formula & case & method & remark & Cu-H bond distance [Å] & length of the shortest copper–copper bond [Å] & longest Cu-Cu bond distance [Å] \\
\hline
pristine copper (111) substrate & surface Cu atom (bonded to H and 9 Cu; level with the adsorbate-free surface's top heavy atom; one of 2 alike) beside the adsorbed product of the step C5H5* → C5H4* + H* (earlier: Cp is adsorbed alone), adsorbate coverage of 1.14 per nm² & r²SCAN+rVV10 & the product may have lower forms & 1.71 & 2.49 & 2.61 \\